First-principles data

Within HSE06, Hf3O11Sr4Ti (Pm) (remark: doubtful: it includes the strain energy of another functional's geometry) is found to have a mixing energy relative to Sr4Ti4O11 and Sr4Hf4O11 in the Pmm2 structure of 4.315 meV atom⁻¹.